Computed values

free-standing (210)-cut slab of Pbca TiO2 (brookite) containing 3 layers of metal atoms, clean slab, indexed to a 9.2 × 5.4 × 5.1 Å bulk cell by r2SCAN+rVV10 (remark: not checked against measurements) => effective coordination number (ECoN) of cation layer 1, counted from the surface (average of the two surfaces) 5.1, effective coordination number (ECoN) of cation layer 2, counted from the surface (average of the two surfaces) 5.8
a free-standing (100) film of 6 cation layers cut from antipolar orthorhombic (Pbca) ZrO2, indexed on a 10.1 × 5.3 × 5.1 Å cell, with 1 H2O taken up on each face per 27 Å² cell by r2SCAN+rVV10 (remark: not checked against measurements) => effective coordination number (ECoN) of cation layer 1, counted from the surface (average of the two surfaces) 6.0, effective coordination number (ECoN) of cation layer 2, counted from the surface (average of the two surfaces) 6.8, effective coordination number (ECoN) of cation layer 3, counted from the surface (average of the two surfaces) 6.9
vacuum-separated Hf0.5Zr0.5O2 (010) slab containing 6 cation planes and constructed from the antipolar orthorhombic structure (space group Pbca), indices in the a, b, c = 10.0, 5.2, 5.1 Å setting, Hf/Zr alternating plane by plane, after adsorption of 5 H2O per side per 51 Å² cell by r2SCAN+rVV10 (remark: not checked against measurements; some molecules are loosely bound and turn easily; sensitive to the arrangement of H) => eff. coordination no., cation layer 1 from the higher-vacuum-level side 6.9, eff. coordination no., cation layer 2 from the higher-vacuum-level side 6.9, eff. coordination no., cation layer 3 from the higher-vacuum-level side 6.9, eff. coordination no., cation layer 4 from the higher-vacuum-level side 6.9, eff. coordination no., cation layer 5 from the higher-vacuum-level side 6.9, eff. coordination no., cation layer 6 from the higher-vacuum-level side 6.9
m-HfO2 (110) slab in vacuum (P21/c, 8 cation layers), +1.5% equibiaxial strain, adsorbate-free by r2SCAN+rVV10 (remark: not checked against measurements) => effective coordination number (ECoN) of cation layer 1, counted from the surface (average of the two surfaces) 5.3, effective coordination number (ECoN) of cation layer 2, counted from the surface (average of the two surfaces) 6.4, effective coordination number (ECoN) of cation layer 3, counted from the surface (average of the two surfaces) 6.6, effective coordination number (ECoN) of cation layer 4, counted from the surface (average of the two surfaces) 6.7
free-standing α-Al2O3(10-10) slab (corundum, R-3c) with 12 cation layers, indexed with a = 4.8 Å, b = 4.8 Å, c = 13.0 Å, coverage of 2 NH3 per 62 Å² on each surface by r2SCAN+rVV10 (remark: not checked against measurements) => effective coordination number (ECoN) of cation layer 1, counted from the surface (average of the two surfaces) 4.6, effective coordination number (ECoN) of cation layer 2, counted from the surface (average of the two surfaces) 5.5, effective coordination number (ECoN) of cation layer 3, counted from the surface (average of the two surfaces) 5.7, effective coordination number (ECoN) of cation layer 4, counted from the surface (average of the two surfaces) 5.8, effective coordination number (ECoN) of cation layer 5, counted from the surface (average of the two surfaces) 5.8, effective coordination number (ECoN) of cation layer 6, counted from the surface (average of the two surfaces) 5.8
free-standing wurtzite (P6_3mc) AlN(11-20) slab with 10 cation layers, uncovered surfaces by r2SCAN+rVV10 (remark: not checked against measurements) => effective coordination number (ECoN) of cation layer 1, counted from the surface (average of the two surfaces) 3.0, effective coordination number (ECoN) of cation layer 2, counted from the surface (average of the two surfaces) 4.0, effective coordination number (ECoN) of cation layer 3, counted from the surface (average of the two surfaces) 4.0, effective coordination number (ECoN) of cation layer 4, counted from the surface (average of the two surfaces) 4.0, effective coordination number (ECoN) of cation layer 5, counted from the surface (average of the two surfaces) 4.0
substrate-free film of 8 cation planes cut parallel to (100) from a halite-type ZnO crystal (Fm-3m), uncovered surfaces by r2SCAN+rVV10 (remark: not checked against measurements) => effective coordination number (ECoN) of cation layer 1, counted from the surface (average of the two surfaces) 5.0, effective coordination number (ECoN) of cation layer 2, counted from the surface (average of the two surfaces) 6.0, effective coordination number (ECoN) of cation layer 3, counted from the surface (average of the two surfaces) 6.0, effective coordination number (ECoN) of cation layer 4, counted from the surface (average of the two surfaces) 6.0
free-standing (11-20) film of 8 cation layers cut from hexagonal (P-3m1) La2O3, clean slab, indexed to a 3.9 × 3.9 × 6.1 Å bulk cell by r2SCAN+rVV10 (remark: not checked against measurements) => effective coordination number (ECoN) of cation layer 1, counted from the surface (average of the two surfaces) 4.1, effective coordination number (ECoN) of cation layer 2, counted from the surface (average of the two surfaces) 6.4, effective coordination number (ECoN) of cation layer 3, counted from the surface (average of the two surfaces) 6.1, effective coordination number (ECoN) of cation layer 4, counted from the surface (average of the two surfaces) 5.8